According to r2SCAN molecular dynamics, the recoil ejection of GeF3 from the surface of surface formed when 15.6 F atoms per nm² are added to clean Ge(100) with p(2×2) dimer buckling (GeF3 group with 1 Ge–Ge back-bond and its Ge at 1.12 Å below the outermost atom, launched as a whole with 3.807 eV along the outward normal, 1.28 nm² surface cell, T = 0 K, single trajectory) has a magnetic moment summed over the atomic spheres of the GeF3 at 24.39 fs of 0.00 μ_B, a magnetic moment summed over the atomic spheres of the GeF3 at 50.54 fs of 0.00 μ_B, a magnetic moment summed over the atomic spheres of the GeF3 at 79.96 fs of 0.00 μ_B, a magnetic moment summed over the atomic spheres of the GeF3 at 125.73 fs of 0.43 μ_B and a magnetic moment summed over the atomic spheres of the GeF3 at 184.57 fs of 0.65 μ_B.